{"compound": "AgMn₂GaTe₄", "space_group": "#121", "method": "PBEsol+SOC", "magnetic moment [Bohr magnetons per atom]": 0.00}
{"compound": "HfZr3Pt2", "space_group": "P4mm", "method": "r²SCAN", "remark": "without LO-TO splitting", "highest-frequency Γ mode without LO–TO splitting [cm-1]": 227}
{"compound": "GaAl₃Sb₃As", "space_group": "#25", "system": "(100)-plane biaxial strain: +1.5%, cell clamped out of plane", "method": "HSE", "computed minimum direct band gap [eV]": 1.106, "strain energy Es [meV per atom]": 5.491, "mean biaxial stress (tension positive) [GPa]": 2.059}
{"compound": "Ag₂Zn₄AlSi", "space_group": "#187", "method": "HSE12s", "density of electronic states g(E) within roughly 0.2 eV on either side of the Fermi level [states/eV per atom]": 0.260}
{"compound": "KBeSb", "space_group": "#187", "method": "HSE", "K0 [GPa]": 33}
{"compound": "MgB₂GeO₆", "space_group": "#148", "system": "(112̄0) in-plane biaxial strain of +1.5%", "method": "GGA-PBEsol", "remark": "without LO-TO splitting", "highest-frequency Γ mode without LO–TO splitting [cm-1]": 1229}
{"compound": "Pb₅SSe₃Te", "space_group": "#107", "system": "-1.5% [001] uniaxial strain", "method": "MN15-L", "computed band gap Eg [eV]": 0.52}
{"compound": "Ti2CoIn", "space_group": "F-43m", "method": "WC", "magnetic moment [Bohr magnetons per atom]": 0.50}
{"compound": "BaC2", "space_group": "C2/m", "method": "GGA-PBEsol", "total (electronic + ionic) dielectric constant": 10.6}
{"compound": "Al₄PAsSb₂", "space_group": "#160", "method": "r²SCAN", "lowest zone-center optical phonon frequency (negative if imaginary) [cm-1]": 47.38}
{"compound": "cubic RbMgCl₃", "system": "(110) in-plane biaxial strain of -1%", "method": "WC", "computed minimum direct band gap [eV]": 4.505}
{"compound": "EuLaZn3In", "space_group": "P3m1", "method": "GGA-PBEsol", "ΔEf [eV per atom]": -0.36}
{"compound": "PoAlGaS₄", "space_group": "#82", "method": "GGA-PBEsol", "electron band mass [m₀]": 0.35}
{"compound": "Zn₃CdP₈", "space_group": "#1", "method": "GGA-PBEsol", "volume per atom [Å3/atom]": 20.1}
{"compound": "Y₂GeO₅", "space_group": "#36", "system": "(001) in-plane biaxial strain of +2%", "method": "HSE", "computed minimum direct band gap [eV]": 3.934}
{"compound": "Ca₂AgIn", "space_group": "#123", "method": "PET-OMat-S (machine-learned potential)", "VRH shear modulus G [GPa]": 16.68, "Hill Young's modulus EH [GPa]": 43.17, "elastic stiffness coefficient c11 [GPa]": 50.92, "elastic stiffness coefficient c12 [GPa]": 18.17, "elastic stiffness coefficient c13 [GPa]": 33.11, "elastic stiffness coefficient c33 [GPa]": 47.91}
{"compound": "FrYSe₂", "space_group": "#166", "method": "HSE", "computed band gap Eg [eV]": 2.67}
{"compound": "Sc2Se3", "space_group": "P21/m", "method": "DFT-LDA", "lowest zone-center optical phonon frequency (negative if imaginary) [cm-1]": 65.99}
{"compound": "Rb2InGaH4", "space_group": "Amm2", "system": "on the lattice of K2InGaH4", "method": "HSE", "computed band gap Eg [eV]": 1.76}
{"compound": "CsKH₂I₄", "space_group": "#97", "system": "external pressure of 1 GPa", "method": "HSE", "volume per atom [Å3/atom]": 36.8}
{"compound": "TiCu₅", "space_group": "#65", "method": "SevenNet-l3i5 (machine-learned potential)", "K0 [GPa]": 135}
{"compound": "rock-salt CsF", "space_group": "#225", "system": "(001) in-plane biaxial strain of +0.75%", "method": "r²SCAN+SOC", "remark": "doubtful", "directionally averaged hole effective mass (harmonic mean) [m₀]": 1.890}
{"compound": "NbIrLi", "space_group": "#189", "system": "cell parameters taken from NbIrZn", "method": "HSE12s", "remark": "doubtful", "density of electronic states g(E) within roughly 0.2 eV on either side of the Fermi level [states/eV per atom]": 0.673}
{"compound": "In3GaSeS3", "space_group": "Pm", "system": "-3% biaxial strain in the (001) plane, other dimensions held", "method": "HSE", "computed minimum direct band gap [eV]": 2.582, "strain energy Es [meV per atom]": 7.087, "mean biaxial stress (tension positive) [GPa]": -1.608}